amorphous InGaZnO4 (cooled at 270 K/ps), Zn atom (with a share of the trapped electrons; neighbours O at 1.98, 2.12 and 2.14 Å; nearest metal Zn at 2.57 Å; 1.67 Å from the defect) at an O vacancy (charge 0; the missing O was bonded to 1 In and 2 Zn; nearest metals Zn at 1.7 Å, Zn at 1.7 Å, In at 2.5 Å, Ga at 3.6 Å and Zn at 3.6 Å); DFT (r2SCAN) (remark: such values missed their lab check; a learned potential made the glass); quadrupole coupling C_Q of ⁶⁷Zn -22.1 MHz; field-gradient asymmetry η 0.27